{"compound": "AlAs", "system": "(001)-oriented film, about 8 Å thick", "method": "optB88-vdW", "work function Φ [eV]": 5.06}